Calculated properties

DFT-r2SCAN gives a neutral missing magnesium atom (site 1 of 5) in CaMg$_{14}$Zr (space group P4/mmm) (32 atoms/cell) an average outward displacement of the defect's nearest neighbors of -0.025 angstrom and a maximum atomic displacement in the host lattice of 0.100 angstrom. DFT-r2SCAN predicts that a neutral Cu vacancy in MgRhCu2 (space group P4/mmm) (32-atom cell) has an average outward displacement of the defect's nearest neighbors of -0.015 angstrom and a maximum atomic displacement in the host lattice of 0.125 angstrom. DFT-r2SCAN gives a neutral missing calcium atom in Ca$_2$Zn$_3$Ga$_4$Al (space group P$\bar{4}$m2) (40 atoms/cell) an average outward displacement of the defect's nearest neighbors of -0.022 angstrom and a maximum atomic displacement in the host lattice of 0.079 angstrom. DFT-r2SCAN gives a neutral missing zinc atom (site 1 of 2) in Sc$_2$Zn$_3$Si (space group Fmmm) (36 atoms/cell) an average outward displacement of the defect's nearest neighbors of -0.081 angstrom and a maximum atomic displacement in the host lattice of 0.204 angstrom.